First-principles data

Crystal  Space group  Case  Method  Remark  Result
magnesium titanium indium carbide (MgTi4InC2)  P-6m2, hexagonal  neutral Ti-on-In antisite, 32-atom supercell, elemental reference states  BLYP  doubtful: it includes the strain energy of another functional's geometry  E_form 0.7 eV
Hf2FeCu  Fm-3m  (110) surface, 6.7 Å film  r2SCAN+rVV10  -  workfunction 4.2 eV
barium iridium aluminum oxide (BaIrAlO6)  P312, trigonal  (11-20) surface, 7.6 Å thin film  HSE  -  calculated energy gap 1.0 eV
MnC2O6  R-3, rhombohedral  two-dimensional (2D) nanosheet, 4 monolayers  LDA  -  highest spin magnetic moment among all atomic sites 2.689 Bohr magnetons
La-Cu compound La3Cu  P4/mmm, tetragonal  (110) surface, 10.3 Å thin film  LDA  -  electronic density of states near the Fermi level (within about 0.2 eV) 1.385 states/eV per atom
Sr-Ag-In compound Sr3AgIn  Cmcm, orthorhombic  (001) surface, 5.6 Å thin film  GAM  doubtful: it includes the strain energy of another functional's geometry  γ_surf 0.5 J m⁻²
Mg2Zn3Te5  I-4m2  (100) surface, 6.6 Å film  GGA-PBEsol  -  γ_surf 0.4 J m⁻²
V2MoCr  P4/mmm  (110) surface, 6.3 Å film  GGA-PBEsol  -  electronic density of states near the Fermi level (within about 0.2 eV) 1.271 states/eV per atom